{"formula": "orthorhombic CsRbHgGeSe4", "sg": "I222", "xc": "WC", "harmonic mean of the directional hole effective masses [m_0]": 0.576, "alloy formation enthalpy from the I-42m parent compounds Rb2HgGeSe4 and Cs2HgGeSe4 [meV/atom]": 2.241}
{"formula": "monoclinic ZnCdHg3STe4", "sg": "Cm", "xc": "DFT-HSE06", "harmonic mean of the directional hole effective masses [m_0]": 0.117, "alloy formation enthalpy from the Cm parent compounds Cd2Hg3STe4 and Zn2Hg3STe4 [meV/atom]": 1.736}
{"formula": "orthorhombic PbGeSi2O8", "sg": "Immm", "xc": "DFT-PBEsol", "harmonic mean of the directional hole effective masses [m_0]": 1.409, "isotropic shear modulus μ (Hill approximation) [GPa]": 109.7, "VRH Young's modulus [GPa]": 283.1, "polycrystalline Poisson's ratio ν (Hill average)": 0.290, "longitudinal wave velocity of the polycrystalline aggregate [km/s]": 7.500}
{"formula": "rhombohedral Mg5Se2Te3", "sg": "R3m", "xc": "DFT-r2SCAN", "harmonic mean of the directional hole effective masses [m_0]": 0.582}
{"formula": "SrSiN2", "sg": "I-42d", "xc": "DFT (LDA)", "harmonic mean of the directional hole effective masses [m_0]": 1.234}
{"formula": "tetragonal K2NaNbSe4", "sg": "I-42m", "xc": "DFT (LDA)", "harmonic mean of the directional hole effective masses [m_0]": 0.711, "isotropic shear modulus μ (Hill approximation) [GPa]": 5.22, "VRH Young's modulus [GPa]": 14.54, "C11 [GPa]": 48.12, "C12 [GPa]": 10.20}
{"formula": "orthorhombic InBiS3", "sg": "Cmc2_1", "xc": "rVV10", "remark": "doubtful", "harmonic mean of the directional hole effective masses [m_0]": 0.831}
{"formula": "rhombohedral potassium hexafluoroaurate(V) (KAuF6)", "sg": "R-3", "xc": "r²SCAN+D3(BJ)-ATM", "harmonic mean of the directional hole effective masses [m_0]": 3.897}
{"formula": "monoclinic CsRbK2Au2Sb2", "sg": "Pm", "xc": "DFT-r2SCAN", "remark": "doubtful", "harmonic mean of the directional hole effective masses [m_0]": 1.486}
{"formula": "tetragonal Zn5S2Te3", "sg": "I-4m2", "xc": "PBEsol+D3(BJ)", "harmonic mean of the directional hole effective masses [m_0]": 0.242}
{"formula": "hexagonal YHCl2", "sg": "P6_3/mmc", "xc": "TM", "harmonic mean of the directional hole effective masses [m_0]": 1.535}
{"formula": "Rb3KSe2", "sg": "P-4m2", "xc": "DFT (LDA)", "harmonic mean of the directional hole effective masses [m_0]": 2.084}